Computed values

compound, symmetry, functional, remark, net spin moment [μB/atom]
CaIr₂B₂, Fddd, r2SCAN meta-GGA, -, 0.00
MgP₂, Pna2₁, HSEsol, -, 0.00
KNaCl₂, R3̄m, r2SCAN meta-GGA, -, 0.00
LaNbN₂, P4/nmm, r2SCAN meta-GGA, -, 0.00
Hf₄PdC₃, R3̄m, HSE06 hybrid DFT, -, 0.00
In₂MoO₆, P321, r2SCAN meta-GGA, -, 0.00
RuIr₃O₈, Immm, r2SCAN meta-GGA, -, 0.04
Rb16PbHg7F32, P4/mmm, r2SCAN0, -, 0.00
NbAuAl2, P4/mmm, r2SCAN meta-GGA, -, 0.00
B2 ScCu, -, r2SCAN+rVV10, -, 0.00
Y4N3, R-3m, r2SCAN meta-GGA, -, 0.00
NdIrIn₂, Cmcm, r2SCAN+rVV10, 4f moments left out, 0.00
GeW6O18, Amm2, r2SCAN meta-GGA, -, 0.00
Hf₃₆CuSn₁₈P₁₇, P3̄m1, DFT (PBEsol), -, 0.00
SrPb2(BO3)2, P-3, r2SCAN+rVV10, -, 0.00
Y₃Zr₂N₄, P3̄m1, r2SCAN meta-GGA, -, 0.00